* CsNpAs2O8 in P-3: r²SCAN electron effective mass mn* (density of states) 8.2 m₀, CB effective density of states at 300 K 5.9e+20 cm⁻³, energy of the next same-spin conduction band above the lowest conduction band 0.00 eV, energy distance to the bottom of the conduction band of opposite spin 0.63 eV, mh 37 m₀, valence band DOS mass 12 m₀
* IrKHCl6 in P1: r²SCAN+rVV10 electron effective mass mn* (density of states) 3.4 m₀, CB effective density of states at 300 K 1.6e+20 cm⁻³, energy of the next same-spin conduction band above the lowest conduction band 2.04 eV, mh 3.7 m₀, valence band DOS mass 6.0 m₀, valence band effective density of states Nv at 300 K 3.7e+20 cm⁻³
* rubidium thallium protactinium telluride (RbTl2PaTe4) in P2/m: r²SCAN+rVV10 electron effective mass mn* (density of states) 8.7 m₀, CB effective density of states at 300 K 6.4e+20 cm⁻³, energy separation to the next conduction band 0.02 eV, mh 0.72 m₀, valence band DOS mass 0.82 m₀, valence band effective density of states Nv at 300 K 1.9e+19 cm⁻³
* K4TlY3O8 in R-3m: r²SCAN electron effective mass mn* (density of states) 0.43 m₀, CB effective density of states at 300 K 7.1e+18 cm⁻³, energy separation to the next conduction band 2.43 eV, mh 2.1 m₀, valence band DOS mass 4.8 m₀, valence band effective density of states Nv at 300 K 2.7e+20 cm⁻³